DFT results

At the GGA-PBEsol level, orthorhombic Ta2NbSi6 (No. 21) (2.5 GPa) shows a DOS at the Fermi level of 0.356 states/eV per atom. According to r²SCAN, cubic EuCdTi2O6 (No. 225) (12 GPa) has a DOS at the Fermi level of 0.404 states/eV per atom, a degree of spin polarisation around E_F of 88.03 % and a largest on-site spin moment of 6.375 Bohr magnetons. According to PBE+D3, orthorhombic Au2BrI (No. 38) has a DOS at the Fermi level of 0.086 states/eV per atom. At the r²SCAN level, MnCoSb4 (P2/m) shows a DOS at the Fermi level of 0.339 states/eV per atom, a degree of spin polarisation around E_F of -47.41 % and a largest on-site spin moment of 2.731 Bohr magnetons. According to GGA-PBEsol, Ag5As (R32) (+0.8% biaxial strain in the (0001) plane) has a DOS at the Fermi level of 0.228 states/eV per atom, a strain energy per atom of 0.857 meV per atom and a mean in-plane stress (negative in compression) of 1.081 GPa. At the r²SCAN level, Cd2BiBr (P-6m2) (on the lattice of Mn2BiBr) shows a DOS at the Fermi level of 0.382 states/eV per atom and an average electron speed at the Fermi level of 5.633 10⁵ m/s. At the r²SCAN level, trigonal TaV2MoCN3 (No. 156) ((0001) in-plane biaxial strain of +2.4%, no out-of-plane cell relaxation) shows a DOS at the Fermi level of 0.270 states/eV per atom, a strain energy per atom of 24.69 meV per atom and a mean in-plane stress (negative in compression) of 16.26 GPa. At the GGA-PBE level, rhombohedral ZnSiPSb (No. 160) (at the lattice parameters of ZnSiPBi) shows a DOS at the Fermi level of 0.518 states/eV per atom and an average electron speed at the Fermi level of 4.398 10⁵ m/s. At the GGA-PBEsol level, trigonal NbMoSe3S (No. 156) shows a DOS at the Fermi level of 0.481 states/eV per atom. According to DFT-LDA, Ni2GeSi (P21/m) (at 8 GPa) has a DOS at the Fermi level of 0.246 states/eV per atom. At the r²SCAN level, orthorhombic TiTa (No. 65) (uniaxial strain ε = -1.6% along [100]) shows a DOS at the Fermi level of 1.650 states/eV per atom, an average electron speed at the Fermi level of 3.726 10⁵ m/s, a strain energy per atom of 1.114 meV per atom and a stress along the uniaxial loading direction (positive for tension) of -1.250 GPa. At the DFT-LDA level, orthorhombic PdNiSn2 (No. 31) shows a DOS at the Fermi level of 0.260 states/eV per atom. At the GGA-PBEsol level, Be2Pb2As3P (R3m) shows a DOS at the Fermi level of 0.122 states/eV per atom. At the GGA-PBEsol level, monoclinic Au3Ag3Sn2 (No. 6) (at the lattice parameters of Au3Cu3Sn2) shows a DOS at the Fermi level of 0.241 states/eV per atom. According to GGA-PBEsol, MnCo (P4/mmm) (-1% biaxial strain in the (110) plane) has a DOS at the Fermi level of 1.072 states/eV per atom, an average electron speed at the Fermi level of 3.629 10⁵ m/s, a degree of spin polarisation around E_F of 35.14 %, a largest on-site spin moment of 0.833 Bohr magnetons, a strain energy per atom of 2.987 meV per atom and a mean in-plane stress (negative in compression) of -4.737 GPa. According to GGA-PBEsol, ZrPbS (P4/nmm) has a DOS at the Fermi level of 0.372 states/eV per atom.